First-principles data

- amorphous In-Ga-Zn oxide (In:Ga:Zn = 1:3:2), O atom (bonded to 1 In, 1 Ga and 1 Zn; 2.56 Å from the defect) at an O vacancy holding two H (charge 0; as two H on metals; the missing O was bonded to 1 In, 1 Ga and 2 Zn; nearest metals Zn at 1.7 Å, Ga at 1.9 Å, Zn at 2.3 Å, In at 2.4 Å and Zn at 3.5 Å): LAK on r2SCAN geometries (remark: such values missed their lab check; a learned potential made the glass) ¹⁷O C_Q 5.03 MHz
- low-density a-InGaZnO₄ model with ρ = 4.75 g·cm⁻³, O atom (bonded to 2 In and 1 Ga; 2.63 Å from the defect) at an O vacancy (charge +2; the missing O was bonded to 2 In and 1 Ga; nearest metals Ga at 1.7 Å, In at 2.5 Å, In at 2.7 Å, Zn at 3.1 Å and In at 3.4 Å): HSE06 on r2SCAN geometries (remark: such values missed their lab check; a learned potential made the glass) ¹⁷O C_Q 5.54 MHz
- a-InGaO (In:Ga = 1:1), O atom (bonded to 1 In and 2 Ga; to 2 In and 2 Ga without the defect; 3.95 Å from the defect) at interstitial H (charge +1; as a hydroxyl; nearest metals Ga at 2.3 Å, Ga at 2.3 Å, Ga at 2.5 Å, Ga at 2.9 Å and In at 3.2 Å): LAK on r2SCAN geometries (remark: such values missed their lab check; a learned potential made the glass) ¹⁷O C_Q -3.37 MHz
- amorphous In-Ga-Zn oxide (In:Ga:Zn = 2:1:2), O atom (bonded to 1 Ga and 3 Zn at 1.80 to 2.06 Å), defect-free, quenched sample 1: HSE06 on r2SCAN geometries (remark: such values missed their lab check; a learned potential made the glass; the sign means little, as η is near 1) ¹⁷O C_Q 2.72 MHz
- amorphous In-Ga-Zn-O (In:Ga:Zn = 1:2:1), O atom (of a hydroxyl; neighbours Ga at 1.87 Å (which has 4 O), In at 2.21 Å (6 O), Zn at 2.30 Å (5 O); H at 0.977 Å; 0.98 Å from the defect) at interstitial H (charge +1; as a hydroxyl; nearest metals Ga at 2.4 Å, Zn at 2.7 Å, In at 2.7 Å, Ga at 2.8 Å and In at 3.0 Å): r²SCAN (remark: such values missed their lab check; a learned potential made the glass) ¹⁷O C_Q -6.29 MHz, quadrupole asymmetry parameter η 0.82
- a-InZnO (In:Zn = 1:1), O atom (bonded to 3 In and 1 Zn; 3.94 Å from the defect) at interstitial H (charge -1; as a hydroxyl; nearest metals Zn at 2.4 Å, Zn at 2.5 Å, In at 2.5 Å, In at 2.6 Å and In at 2.7 Å): r²SCAN (remark: such values missed their lab check; a learned potential made the glass; it may ionize in a larger cell; metals trap two of the electrons, and in HSE06 such forms are almost never as stable as charge +1; includes a lasting rearrangement of the glass) ¹⁷O C_Q 2.79 MHz, quadrupole asymmetry parameter η 0.77
- a-GaZnO (Ga:Zn = 1:5), O atom (bonded to 4 Zn at 1.95 to 2.08 Å), quenched structure 2, no defects: r2SCAN with semicore states (remark: such values missed their lab check; a learned potential made the glass; the sign means little, as η is near 1) ¹⁷O C_Q 2.72 MHz
- amorphous In-Ga-Zn oxide (In:Ga:Zn = 2:2:1), O atom (bonded to 1 In, 1 Ga and 1 Zn; to 2 In, 1 Ga and 1 Zn without the defect; 2.92 Å from the defect) at interstitial H (charge -1; as a hydroxyl; nearest metals Zn at 2.3 Å, Ga at 2.4 Å, Ga at 2.4 Å, In at 2.8 Å and In at 2.9 Å): LAK on r2SCAN geometries (remark: such values missed their lab check; a learned potential made the glass; it may ionize in a larger cell; metals trap two of the electrons, and in HSE06 such forms are almost never as stable as charge +1) ¹⁷O C_Q 4.82 MHz
- a-InZnO (In:Zn = 2:1), O atom (bonded to 4 In at 2.09 to 2.23 Å), quenched structure 2, no defects: LAK on r2SCAN geometries (remark: such values missed their lab check; a learned potential made the glass) ¹⁷O C_Q 1.38 MHz
- amorphous In-Ga-Zn oxide (In:Ga:Zn = 5:1:3), O atom (bonded to 1 Ga and 2 Zn at 1.82 to 2.00 Å), defect-free, quenched sample 4: r²SCAN (remark: such values missed their lab check; a learned potential made the glass) ¹⁷O C_Q 4.46 MHz, quadrupole asymmetry parameter η 0.76
- amorphous In-Ga-Zn oxide (In:Ga:Zn = 2:1:3), O atom (neighbours Zn at 2.01 Å (which has 4 O), Zn at 2.04 Å (5 O), In at 2.12 Å (5 O), In at 2.15 Å (5 O); 2.12 Å from the defect) at an O vacancy (charge +2; the missing O was bonded to 1 In, 1 Ga and 2 Zn; nearest metals Zn at 1.8 Å, In at 2.1 Å, Zn at 2.5 Å, Ga at 2.7 Å and Zn at 3.1 Å): r²SCAN (remark: such values missed their lab check; a learned potential made the glass; includes a lasting rearrangement of the glass) ¹⁷O C_Q 3.45 MHz, quadrupole asymmetry parameter η 0.59
- amorphous In-Ga-Zn-O (In:Ga:Zn = 10:1:1), O atom (bonded to 3 In at 2.07 to 2.09 Å), quenched structure 2, no defects: r²SCAN (remark: such values missed their lab check; a learned potential made the glass) ¹⁷O C_Q 5.18 MHz, quadrupole asymmetry parameter η 0.20
- amorphous In-Ga-Zn-O (In:Ga:Zn = 3:2:1), O atom (neighbours Ga at 1.89 Å (which has 5 O), Ga at 1.92 Å (5 O), In at 2.13 Å (5 O); 2.59 Å from the defect) at an O vacancy holding one H (charge +1; as H on metal; the missing O was bonded to 3 In and 1 Ga; nearest metals Ga at 2.1 Å, In at 2.2 Å, In at 2.3 Å, In at 2.6 Å and Zn at 3.6 Å): LAK on r2SCAN geometries (remark: such values missed their lab check; a learned potential made the glass; the sign means little, as η is near 1) ¹⁷O C_Q -4.56 MHz, quadrupole asymmetry parameter η 0.90
- amorphous In-Ga-Zn-O (In:Ga:Zn = 4:1:1), O atom (bonded to 2 In and 2 Zn; 3.72 Å from the defect) at interstitial H (charge +1; as a hydroxyl; nearest metals In at 2.6 Å, Zn at 2.6 Å, In at 2.7 Å, In at 2.8 Å and Ga at 3.2 Å): r²SCAN (remark: such values missed their lab check; a learned potential made the glass) ¹⁷O C_Q -2.01 MHz, quadrupole asymmetry parameter η 0.76
- amorphous In-Ga-Zn oxide (In:Ga:Zn = 3:1:2), O atom (bonded to 3 In and 1 Zn at 2.01 to 2.23 Å), defect-free, quenched sample 4: LAK on r2SCAN geometries (remark: such values missed their lab check; a learned potential made the glass) ¹⁷O C_Q -1.69 MHz
- amorphous In2O3, O atom (bonded to 4 In; 2.78 Å from the defect) at an O vacancy (charge +2; the missing O was bonded to 4 In; nearest metals In at 2.2 Å, In at 2.5 Å, In at 2.9 Å, In at 3.0 Å and In at 3.6 Å): LAK on r2SCAN geometries (remark: such values missed their lab check; a learned potential made the glass; the sign means little, as η is near 1) ¹⁷O C_Q 2.50 MHz
- amorphous In-Ga-Zn-O (In:Ga:Zn = 3:1:1), O atom (bonded to 3 In and 1 Ga at 1.87 to 2.35 Å), quenched structure 4, no defects: HSE06 on r2SCAN geometries (remark: such values missed their lab check; a learned potential made the glass) ¹⁷O C_Q -3.10 MHz
- amorphous In-Ga-Zn-O (In:Ga:Zn = 2:1:1), O atom (bonded to 3 In and 1 Zn; to 2 In and 1 Zn without the defect; 2.54 Å from the defect) at interstitial H (charge -1; as H on metal; nearest metals Zn at 1.6 Å, In at 2.0 Å, In at 2.4 Å, Zn at 2.8 Å and Ga at 3.7 Å): HSE06 on r2SCAN geometries (remark: such values missed their lab check; a learned potential made the glass; usually not the lowest form at this charge; includes a lasting rearrangement of the glass) ¹⁷O C_Q 3.60 MHz
- amorphous In-Ga-Zn-O (In:Ga:Zn = 1:3:6), O atom (bonded to 1 Ga and 3 Zn at 1.92 to 2.09 Å), quenched structure 2, no defects: r²SCAN (remark: such values missed their lab check; a learned potential made the glass) ¹⁷O C_Q -1.72 MHz, quadrupole asymmetry parameter η 0.24
- amorphous In-Ga-Zn-O (In:Ga:Zn = 1:1:4), O atom (bonded to 1 In, 1 Ga and 2 Zn; 2.60 Å from the defect) at an O vacancy holding two H (charge 0; as two H on metals; the missing O was bonded to 1 In and 3 Zn; nearest metals Zn at 1.9 Å, Zn at 2.1 Å, Zn at 2.3 Å, In at 2.6 Å and Zn at 3.1 Å): HSE06 on r2SCAN geometries (remark: such values missed their lab check; a learned potential made the glass; the sign means little, as η is near 1) ¹⁷O C_Q 3.01 MHz
- a-InGaO (In:Ga = 1:2), O atom (bonded to 3 In and 1 Ga; 3.44 Å from the defect) at an O vacancy (charge +2; the missing O was bonded to 2 In and 1 Ga; nearest metals Ga at 2.1 Å, In at 2.4 Å, In at 2.7 Å, Ga at 3.0 Å and Ga at 3.4 Å): HSE06 on r2SCAN geometries (remark: such values missed their lab check; a learned potential made the glass) ¹⁷O C_Q 2.00 MHz
- amorphous In-Ga-Zn-O (In:Ga:Zn = 2:3:1), O atom (bonded to 2 In and 1 Ga; 2.57 Å from the defect) at an O vacancy holding two H (charge 0; as two H on metals; the missing O was bonded to 1 In and 2 Ga; nearest metals Ga at 1.8 Å, In at 2.1 Å, Ga at 2.5 Å, Zn at 3.3 Å and Ga at 3.4 Å): r²SCAN (remark: such values missed their lab check; a learned potential made the glass) ¹⁷O C_Q 5.04 MHz, quadrupole asymmetry parameter η 0.30
- amorphous In-Ga oxide (In:Ga = 2:1), O atom (bonded to 2 In and 2 Ga; 2.64 Å from the defect) at an O vacancy (charge +2; the missing O was bonded to 3 In and 1 Ga; nearest metals Ga at 2.1 Å, In at 2.2 Å, In at 2.6 Å, In at 2.6 Å and Ga at 3.3 Å): LAK on r2SCAN geometries (remark: such values missed their lab check; a learned potential made the glass) ¹⁷O C_Q 1.93 MHz
- amorphous In-Ga-Zn-O (In:Ga:Zn = 4:2:3), O atom (bonded to 2 In and 2 Zn; 2.68 Å from the defect) at an O vacancy (charge +2; the missing O was bonded to 2 In and 1 Ga; nearest metals In at 2.3 Å, In at 2.3 Å, Ga at 2.4 Å, Zn at 2.6 Å and Zn at 3.4 Å): LAK on r2SCAN geometries (remark: such values missed their lab check; a learned potential made the glass; the sign means little, as η is near 1) ¹⁷O C_Q -2.72 MHz